DFT results

Ba2SrAg [Cmcm] by r2SCAN -> Sr NQCC (absolute value) 27.7 MHz, Sr NQR frequency ν_NQR (highest line) 4.55 MHz, EFG V_zz (Ag) -5.48 ×10²¹ V/m², EFG asymmetry parameter η at the Ag site 0.80
NbNiGe2 [P4/nmm] by r²SCAN + SOC -> μ_orb of Nb (spins ∥ c) 0.005 μ_B, μ_orb of Nb (spins ∥ a) 0.000 μ_B
BaYSi2 [Cmcm] by r2SCAN -> EFG V_zz (Ba) -11.4 ×10²¹ V/m², EFG asymmetry parameter η at the Ba site 0.46, Ba NQCC (absolute value) 65.3 MHz, Ba NQR frequency ν_NQR (highest line) 33.8 MHz, EFG V_zz (Y) 4.44 ×10²¹ V/m², EFG asymmetry parameter η at the Y site 0.92
RbCr(SO4)2 [P-3], evaluated at temperature T = 300 K by r²SCAN+U -> 50% thermal conductivity accumulation frequency at 100 nm grain size 93 cm^-1
La2Cu3Au2 [C2/m] by r2SCAN -> Au NQCC (absolute value) 336 MHz, Au NQR frequency ν_NQR (highest line) 179 MHz
BaPt2Ga3 [Cmcm] by r2SCAN -> EFG V_zz (Pt) -10.6 ×10²¹ V/m², EFG asymmetry parameter η at the Pt site 0.21
Sm2Ti2O5S2 [I4/mmm], niobium-for-titanium substitution, at the chemical potential limit most favorable to the defect by r²SCAN with HSE06 band edges (remark: further charges may be stable) -> defect formation energy ΔH_D,q (q = +1, E_F = E_V) -1.38 eV, defect formation energy ΔH_D,q (q = 0, E_F = E_V) 0.58 eV
Cs3(B12H12)I [R-3m], evaluated at temperature T = 300 K by r2SCAN -> lattice thermal conductivity (k_L) 0.36 W/mK, monoisotopic lattice thermal conductivity 0.36 W/mK, lattice thermal conductivity including grain-boundary scattering (100 nm grains) 0.35 W/mK, lattice thermal diffusivity α_L 0.29 mm²/s